Calculated properties

Formula & Case & Method & Remark & Result \\
\hline
hydroxylated (101) face of α-cristobalite SiO$_{2}$ with 4.9 OH nm⁻² present as single silanols & band of the C-C stretch of CH2 bonded to two C (mixed with the bend of CH bonded to two C and Ir; 2 modes per cell) at the reacting site after the step O-H* + Ir(MeCp)(chd) → O-Ir(chd)* + MeCpH (chd = 1,3-cyclohexadiene), simulation cell of 1.6 nm² & PBEsol & not checked against measurements; the product may have lower forms; rough, from few k-points & IR intensity per cell summed over both in-plane directions 20 km/mol \\
bare Mo(110) & band of the bend of CH bonded to two C and Co (mixed with the C-C stretch of CH bonded to two C and Co; the 3rd highest in wavenumber of 6 such; 2 modes per cell) at the reacting site after the step CoCp(CO)2 → Co(C5H5)(CO)* + CO*, 1.1 nm² cell & PBEsol & not checked against measurements; the product may have lower forms & surface-normal component of the infrared intensity per cell 0.3 km/mol \\
(0001) face of beta-Si$_{3}$N$_{4}$ carrying 6.0 NH$_{2}$ sites and 6.0 NH sites per nm² & band of the Si-N stretch of NH2 bonded to Si (2 modes per cell) at the reacting site before the step N-HfCl(NH2)2* + NH3 → N-Hf(NH2)3* + HCl (earlier: HfCl4 binds at N-H and loses Cl as HCl, then NH3 replaces the grafted group's Cl with NH2, releasing HCl (twice)), simulation cell of 1.5 nm² & r²SCAN+rVV10 & not checked against measurements; less sure, as it couples to atoms that were held & surface-normal component of the infrared intensity per cell 130 km/mol \\
Ru(0001), with a quarter layer of O in hcp hollows (2×2) & band of the rock of CH2 bonded to C and two Ru (one mode per cell) at the reacting site after the step ZnEt2 → ZnEt* + Et*, 1.0 nm² cell & r²SCAN+rVV10 & not checked against measurements; the product may have lower forms & surface-normal component of the infrared intensity per cell 1.2 km/mol \\
clean, 2×1-reconstructed (001) face of silicon & band of the Ge-Si stretch of SiH2 bonded to Cl and Ge (one mode per cell) at the reacting site after the step SiH3Cl(g) → SiH2Cl* + H* (at neighbouring atoms of two dimers in one row (bare Si and bare Ge)), simulation cell of 2.4 nm² & PBEsol & not checked against measurements; the product may have lower forms & surface-normal component of the infrared intensity per cell 0.2 km/mol \\
adsorbate-free Al(111) & band of the Al-N stretch of N bonded to Al and two C (mixed with the symmetric N-C stretch of CH3 bonded to N; one mode per cell) at the reacting site after the step SiMe3(NMe2) → SiMe3* + NMe2*, simulation cell of 1.1 nm² & rev-vdW-DF2 & not checked against measurements; the product may have lower forms & surface-normal component of the infrared intensity per cell 1.3 km/mol \\
adsorbate-free Ir(111) & band of the up-and-down vibration of H bonded to three Ir (mixed with the in-plane vibration of H bonded to three Ir; 2 modes per cell) at the reacting site after the step SiH3* → SiH2* + H* (earlier: SiH4 dissociates at its bond to H), simulation cell of 1.0 nm² & r²SCAN+rVV10 & not checked against measurements; one H had left the Si atom beforehand, which the equation doesn't show; the product may have lower forms & surface-normal component of the infrared intensity per cell 0.8 km/mol \\
hydroxylated ($\bar{1}$11) surface of monoclinic HfO$_{2}$ with 2.3 terminal OH/nm² and 2.3 bridging OH/nm² & band of the C-H stretch of CH bonded to two C and Ru (4 modes per cell) at the reacting site after the step O-H* + Ru(EtCp)(dmpd) → O-Ru(EtCp)* + Hdmpd (dmpd = 2,4-dimethylpentadienyl), simulation cell of 1.3 nm² & PBEsol & not checked against measurements; the product may have lower forms & surface-normal component of the infrared intensity per cell 2.0 km/mol \\
surface-hydroxylated α-Al$_{2}$O$_{3}$(0001) with bridge-bonded OH at an areal density of 15.3 nm⁻² & band of the O-H stretch of OH bonded to two Al (the lower in wavenumber of 2 such; one mode per cell) at the reacting site before the step O-H* + Ru(EtCp)2 → O-Ru(EtCp)* + EtCpH, simulation cell of 1.4 nm² & rev-vdW-DF2 & not checked against measurements & surface-normal component of the infrared intensity per cell 6.3 km/mol \\
bare Rh(111) & band of the bend of CH bonded to two C and Rh (mixed with the bend of CH bonded to two C and Ru; the 6th highest in wavenumber of 6 such; 4 modes per cell) at the reacting site after the step RuCp2 → Ru(C5H5)* + C5H5*, 1.0 nm² cell & PBEsol & not checked against measurements; the product may have lower forms & surface-normal component of the infrared intensity per cell 33 km/mol \\
saturated AlN(10$\bar{1}$0) with one Al–NH$_{2}$ bond per topmost Al and one N–H bond per topmost N & band of the less bonded N-H stretch of hydrogen-bonded NH2 bonded to Al (one mode per cell) at the reacting site after the step N-H* + HfCl4 → N-HfCl3* + HCl, simulation cell of 0.9 nm² & r²SCAN+rVV10 & not checked against measurements; noisy force constants; the product may have lower forms & surface-normal component of the infrared intensity per cell 0.1 km/mol \\
hydroxylated hexagonal La$_{2}$O$_{3}$(0001) at a coverage of 10.0 OH per nm² & band of the Hf-O stretch of OH bonded to Hf and two La (mixed with the skeletal bend at La bonded to eight O; one mode per cell) at the reacting site before the step O-HfCl3* + H2O → O-HfCl2(OH)* + HCl (earlier: HfCl4 binds at O-H and loses Cl as HCl), simulation cell of 1.2 nm² & PBEsol & not checked against measurements; one of several forms of this termination & surface-normal component of the infrared intensity per cell 2.1 km/mol \\
(2×1)-reconstructed Ge(100) surface with each dimer capped by one SH and one H and all SH on the same side of the row & band of the Mo-S stretch of S bonded to Ge and Mo (one mode per cell) at the reacting site after the step S-H* + MoO2Cl2 → S-MoO2Cl* + HCl, simulation cell of 1.3 nm² & PBEsol & not checked against measurements; the product may have lower forms & surface-normal component of the infrared intensity per cell 0.2 km/mol \\
amorphous InGaZnO4 with 6.9 OH per nm² & band of the symmetric C-H stretch of CH3 bonded to C (one mode per cell) at the reacting site after the step O-H* + ZnEt2 → O-ZnEt* + C2H6, 1.2 nm² cell & rev-vdW-DF2 & not checked against measurements; one small patch, and a learned potential made the glass; the product may have lower forms & surface-normal component of the infrared intensity per cell 7.3 km/mol \\
adsorbate-free Co(0001) & band of the bend of CH bonded to two C and two Co (mixed with the bend of NH bonded to C and two Co; bend of CH bonded to two C; the higher in wavenumber of 2 such; one mode per cell) at the reacting site after the step aniline → NHPh* + H* (aniline dissociates at a bond to H), simulation cell of 0.8 nm² & PBEsol & not checked against measurements; the product may have lower forms & surface-normal component of the infrared intensity per cell 0.1 km/mol \\